YAgNi (space group Imma) was studied in GGA-PBEsol, where its E_form equals -0.2 eV/atom.

Within PET-OMat-S+D3(BJ) (machine-learned potential), Mo3SSe4Te (space group Cm) (-3.6% biaxial strain in the (100) plane, other dimensions held) is found to have a frequency of the lowest Γ-point optical mode (negative values denote imaginary frequencies) of 88.67 cm^-1.